First-principles data

r2SCAN gives a neutral Cu interstitial in Sc2FeS4 (space group I41/amd) (28-atom cell) an average DOS within approximately ±0.4 eV of the Fermi level of 0.209 states/eV per atom, a spin polarization P close to the Fermi level of -95.36 %, a total magnetic moment per cell of 15 μB and a largest single-site spin moment (m$_{max}$) of 3.361 μB.
SCAN+rVV10 predicts that As substituting for Si (5-fold site) in CaZn4Si3 (space group P4/mmm) (8.33% As) has an average DOS within approximately ±0.4 eV of the Fermi level of 0.174 states/eV per atom.